Within r2SCAN+rVV10, Au2BaBr8 in I422 is found to have a modulus of the bromine nuclear quadrupole coupling e²Qq/h of 445 MHz and a highest Br NQR frequency of 224 MHz.

Within r²SCAN, Ni2Pt4Rh3 in C2/m is found to have a normalized volume derivative of the magnetic moment, (V/M)(dM/dV) of 3.08 and a bulk modulus of 240 GPa.

Na2LiRuF6 in P21/c was studied in r²SCAN, where its hull distance equals 22 meV atom⁻¹, its cohesive energy equals 4.14 eV per atom and its density equals 3.92 g/cc.

TaPdPt in Ama2 was studied in r²SCAN, where its imaginary part of the interband dielectric function at 3 eV equals 25 and its imaginary part of the interband dielectric function at 5 eV equals 12.

CaCo2NSb in Cmcm was studied in r²SCAN, where its Fermi-level density of states g(E_F) in the presence of SOC equals 0.24 per eV per atom.

Within r²SCAN, Fe6Ge4Mg in R-3m is found to have an E_form of -0.05 eV per atom.

Within r²SCAN, C2La6NO3 in C2/m is found to have an average Bader volume per La atom of 20.7 Å^3, an average Bader volume per C atom of 19.3 Å^3, an average Bader volume per O atom of 15.0 Å^3 and an average Bader volume per N atom of 16.8 Å^3.

In9SnY2 in P4/mmm was studied in r²SCAN, where its absorption cross section per unit volume of a small sphere in water from 400 to 700 nm equals 9.3 μm²/μm³ and its absorption cross section per unit volume of a small sphere in water from 700 to 1350 nm equals 1.9 μm²/μm³.